{"formula": "BaLaAgS3", "sg": "Cmcm", "xc": "PBEsol", "Voigt–Reuss–Hill shear modulus [GPa]": 13.66, "Hill Young's modulus EH [GPa]": 37.56, "Poisson's ratio (Voigt–Reuss–Hill average)": 0.375, "polycrystalline P-wave velocity [km/s]": 3.592, "vt (polycrystal) [km/s]": 1.606}
{"formula": "FeIr3Pd3", "sg": "Cm", "xc": "PET-OMat-S (machine-learned potential)", "remark": "not the ground state", "Voigt–Reuss–Hill shear modulus [GPa]": 99.49, "Hill Young's modulus EH [GPa]": 229.5, "Poisson's ratio (Voigt–Reuss–Hill average)": 0.154, "polycrystalline P-wave velocity [km/s]": 3.949, "vt (polycrystal) [km/s]": 2.526, "Debye temperature ΘD from the average sound velocity [K]": 339.0}
{"formula": "InBi2", "sg": "P6/mmm", "xc": "SevenNet-0 (machine-learned potential)", "Voigt–Reuss–Hill shear modulus [GPa]": 3.47, "Hill Young's modulus EH [GPa]": 10.13, "c11 [GPa]": 43.71, "c12 [GPa]": 42.12, "c13 [GPa]": 31.08, "c33 [GPa]": 79.08}
{"formula": "Ga3B4N6As", "sg": "R3m", "xc": "PET-MAD-S 1.6 (machine-learned potential)", "Voigt–Reuss–Hill shear modulus [GPa]": 74.76, "Hill Young's modulus EH [GPa]": 201.6, "c11 [GPa]": 294.2, "c12 [GPa]": 219.3, "c13 [GPa]": 105.9, "c33 [GPa]": 556.9}